Computed values

| formula | case | theory | remark | result |
|---|---|---|---|---|
| reaction CH₃C(C)C(C)CH* + O* → CH₂C(C)C(C)CH* + OH* on the Ru(101̄1) surface | - | RPBE//rev-vdW-DF2 | not checked against measurements | energy change of the surface reaction, each species adsorbed on its own 0.56 eV |
| the reaction CH3NH2* → CH3NH* + H* on Co(0001) | - | optB88-vdW//rev-vdW-DF2 | not checked against measurements | energy change of the surface reaction, each species adsorbed on its own 0.00 eV |
| pristine W(110) | reaction Mo(CO)6 → Mo(CO)5* + CO* at a full inhibitor layer of benzaldehyde (bound by benzaldehyde → C7H5O* + ½ H2; 2.0 per nm²), slab cell with a surface area of 1.48 nm² | optB88-vdW//r2SCAN+rVV10 | not checked against measurements | energy change of reaction from isolated reactants to adsorbed products -1.44 eV |
| amorphous HfO2 with 6.7 OH per nm² | reaction O-H* + SnCl4 → O-SnCl3* + HCl, 1.19 nm² cell | ωB97M-V//r2SCAN+rVV10 | not checked against measurements; one patch of a glass that a learned potential made | energy change of reaction from isolated reactants to adsorbed products -0.63 eV; reaction energy including product desorption, relative to the separated reactants -0.56 eV; reaction energy for desorption of the gaseous product 0.07 eV |
| reaction cyclo[C(CH3)(O)CHCHCHCHCH]* → PhMe* + O* on Mo(110) | - | RPBE//rev-vdW-DF2 | not checked against measurements | energy change of the surface reaction, each species adsorbed on its own -1.81 eV |
| InP(100)-(2×2), ending in P dimers with one H each | etch step *In + *PH2 + HF(g) → *In-F + PH3(g) (HF turning PH2 into PH3; once the site has reacted with 1 HF), A = 1.39 nm² per surface cell | RPBE//r2SCAN+rVV10 | not checked against measurements; other bonds change too | reaction energy from the separated reactants to the separated products, at the best site found 1.02 eV |
| reaction Ti(NH2)(Cp)* → Ti(Cp)* + NH2* on N/Ti-terminated TiN(100) | - | r2SCAN+rVV10//rev-vdW-DF2 | this method puts whole depositions too far uphill | energy change of the surface reaction, each species adsorbed on its own 1.60 eV |
| F-terminated Si(100)-(2×1), one F per dimer atom | etch step F(g) → F (on its neighbour Si), with the surface's Si-Si parted (the first reaction of F• near the Si-Si back bond of (*Si)2SiF2; once the site has reacted with 1 F2), A = 1.18 nm² per surface cell | HSE06-D3(BJ)//r2SCAN+rVV10 with a ωB97M-V cluster correction | not checked against measurements | energy change from the separated reactants to the product -3.01 eV |
| hydroxylated wurtzite ZnO(0001) (5.6 bridging OH nm⁻²) | reaction O-H* + O-ZnEt* → (O)2Zn* + C2H6 (later ligand exchange; following O-H* + ZnEt2 → O-ZnEt* + C2H6; the grafted Zn is bonded to one O and one OH of the surface), lateral cell area of 1.08 nm² | HSE06-D3(BJ)//r2SCAN+rVV10 | not checked against measurements; may be largely strain; the polar slab has an unscreened field | reaction energy with products at infinite separation 1.08 eV; reaction energy with products still adsorbed 0.83 eV; energy cost of desorbing the gaseous product from the surface 0.25 eV |
| a-SiO₂ slab with 4.1 surface OH per nm² | reaction O-H* + ZrCp(NMe2)3 → O-Zr(C5H5)(NMe2)2* + HNMe2 (with further changes of bonds; ZrCp(NMe2)3 = (cyclopentadienyl)tris(dimethylamido)zirconium), slab cell with a surface area of 1.45 nm² | optB88-vdW//r2SCAN+rVV10 | not checked against measurements; one patch of a glass that a learned potential made; other bonds change too; the slab has a lower form | reaction energy including product desorption, relative to the separated reactants -2.32 eV |
| the reaction C2* → 2 C* on Ni-terminated δ-Ni2Si(100) (axes b < a < c) | - | RPBE//rev-vdW-DF2 | not checked against measurements | energy change of the surface reaction, each species adsorbed on its own 1.25 eV |
| a-TiO₂ slab with 4.1 surface OH per nm² | reaction O-H* + HfCl4 → O-HfCl3* + HCl at a full inhibitor layer of bis(dimethylamino)dimethylsilane (bound by SiMe2(NMe2)2 + H* → SiC4H12N* + C2H7N; 2.0 per nm²), less one molecule per cell,, slab cell with a surface area of 1.46 nm² | rev-vdW-DF2//r2SCAN+rVV10 | not checked against measurements; one patch of a glass that a learned potential made | reaction energy including product desorption, relative to the separated reactants -0.76 eV |
| reaction CH₂CHCCH₂* + O* → CH₂CCHCH* + OH* on the Ir(111) surface | - | optB88-vdW//rev-vdW-DF2 | not checked against measurements | energy change of the surface reaction, each species adsorbed on its own 0.38 eV |
| CH₃CH(ads) → CH₂CH(ads) + H(ads) on the Cu(111) surface | - | optB88-vdW//rev-vdW-DF2 | not checked against measurements | energy change of the surface reaction, each species adsorbed on its own 0.16 eV |
| dissociation of adsorbed CHCHCHCC into adsorbed CHCHCH and C2 on the Si-terminated CoSi₂(111) surface | - | rev-vdW-DF2 | not checked against measurements | energy change of the surface reaction, each species adsorbed on its own 0.57 eV |
| dissociation of adsorbed CH₃C(C)CH₂ into CH₂C(C)CH₂* and H* on Al-terminated Al₃Ta(110) | - | optB88-vdW//rev-vdW-DF2 | not checked against measurements | energy change of the surface reaction, each species adsorbed on its own 0.45 eV |
| reaction Hacac* → acac* + H* on Si-terminated PtSi(011) (axes b < a < c) | Hacac: acetylacetone (enol), acac: acetylacetonate | RPBE//rev-vdW-DF2 | not checked against measurements | energy change of the surface reaction, each species adsorbed on its own -0.72 eV |
| organosilicate glass (SiCOH) with CH3/Si = 1/3 (Si₃₀C₁₀O₅₅H₃₀ model) | reaction Si-O + NH3 → Si-NH2 + H-O of one molecule with one Si-O bond, single site chosen for low product energy, bond length: 1.63 Å, attacked Si coordination: 3 O + 1 C, leaving O coordination: 2 Si, bond angle at that O: 151° | r2SCAN+rVV10 | this method missed its lab check on reaction energies; the glass is a bond-switching model | product-state energy with the free molecule plus empty glass as the zero of energy (negative = more stable) -0.20 eV |
| the reaction SiHI3* → SiI3* + H* on Ru/Si-terminated CsCl-type RuSi(110) | - | rev-vdW-DF2 | not checked against measurements | energy change of the surface reaction, each species adsorbed on its own -1.51 eV |
| reaction Al(CH3CH(CH2)CH3)2(CH3)* → Al(CH3CH(CH2)CH3)2* + CH3* on Al-terminated Al3Ti(110) | - | rev-vdW-DF2 | this method puts whole depositions too far uphill | energy change of the surface reaction, each species adsorbed on its own -0.25 eV |
| a-Al₂O₃ slab with 7.2 surface OH per nm² | reaction O-H* + Hf(MeCp)2Me(OMe) → O-Hf(MeCp)2(OMe)* + CH4 (Hf(MeCp)2Me(OMe) = methoxo(methyl)bis(methylcyclopentadienyl)hafnium), slab cell with a surface area of 2.22 nm² | r2SCAN+rVV10 | not checked against measurements; one patch of a glass that a learned potential made; the slab has a lower form | energy change of reaction from isolated reactants to adsorbed products -2.69 eV; reaction energy including product desorption, relative to the separated reactants -2.42 eV; reaction energy for desorption of the gaseous product 0.27 eV |
| amorphous Si3N4 with 4.3 NH2 and 4.3 NH per nm², carrying the product of RuO4 → RuO4* (with new covalent bonds) | reaction RuO2(μ-O)2* + H2 → RuHO(OH)(μ-O)2*, slab cell with a surface area of 1.16 nm² | HSE06-D3(BJ)//r2SCAN+rVV10 | not checked against measurements; its edge-sharing tetrahedra may be unusually reactive; one patch of a glass that a learned potential made; the precursor's own reaction is doubtful; the slab has a lower form | reaction energy from the separated reactants to the adsorbed products, with the surface annealed -0.19 eV |
| *TiI₄ + *SiI₃ → *TiI₃ + *SiI₄ on Si-terminated C54-type TiSi₂(111) | - | RPBE//rev-vdW-DF2 | this method puts whole depositions too far uphill | energy change of the surface reaction, each species adsorbed on its own 0.42 eV |
| breakdown of CCHCHCHCO already adsorbed on rhodium (211) into CHCHCHC* and CO* | - | RPBE//rev-vdW-DF2 | not checked against measurements | energy change of the surface reaction, each species adsorbed on its own -0.84 eV |
| dissociation of adsorbed CH₂NH into CH₂N* and H* on Al-terminated RuAl(100) | - | RPBE//rev-vdW-DF2 | not checked against measurements | energy change of the surface reaction, each species adsorbed on its own 0.16 eV |
| decomposition of adsorbed CH₃C(C)NCCH to adsorbed CH₃C(C)NC and adsorbed CH on Co/Si-terminated CoSi(100) | - | optB88-vdW//rev-vdW-DF2 | not checked against measurements | energy change of the surface reaction, each species adsorbed on its own 0.14 eV |
| the reaction Si3H8* + Cl* → SiH3SiH2SiH2* + HCl* on Ni/Si-terminated NiSi(111) | - | optB88-vdW//rev-vdW-DF2 | not checked against measurements | energy change of the surface reaction, each species adsorbed on its own 0.78 eV |
| amorphous InGaZnO4 with 6.9 OH per nm² | reaction HfCl4 → HfCl3* + Cl* at a full inhibitor layer of butanethiol (bound by BuSH + OH* → C4H9S* + H2O; 5.2 per nm²), 1.16 nm² cell | optB88-vdW//r2SCAN+rVV10 | not checked against measurements; a surface atom is drawn up, over an unknown barrier; in the adsorbed product the ligand only bridges to the surface; one patch of a glass that a learned potential made; the slab has a lower form | energy change of reaction from isolated reactants to adsorbed products -0.18 eV |
| reaction CO* → C* + O* on Al-terminated θ-CuAl2(001) | - | RPBE//rev-vdW-DF2 | not checked against measurements | energy change of the surface reaction, each species adsorbed on its own -2.15 eV |
| surface reaction CCHCHCHC_ads → CHCHCHC_ads + C_ads at the Al/Sc-terminated (111) surface of Al₃Sc | - | optB88-vdW//rev-vdW-DF2 | not checked against measurements; an adsorbed atom has sunk below the surface | energy change of the surface reaction, each species adsorbed on its own -0.42 eV |